formula  symmetry  system  theory  result
MnTiSiO5  C2/c  -  r²SCAN+U  theoretical density 3.98 g/cm³; E_hull (compound itself excluded from the hull) 36 meV per atom
Pb4Cu2Se3S2  P-3m1  -  r²SCAN with the gap of HSE06, with independent particles  imaginary part of the film's refractive index at 365 nm 2.36; refractive index n of the film at 365 nm 3.75
tetragonal Cd1 Sb2 Si1  I4̄2d, #122  start: r²SCAN, carriers: holes  G0W0 from r²SCAN, with spin-orbit coupling where it matters, at 300 K  G0W0 hole density-of-states effective mass 0.22 mₑ
sinoite (Si₂ON₂)  -  (100) slab  DFT (r2SCAN)  surface energy γ 2.72 J m⁻²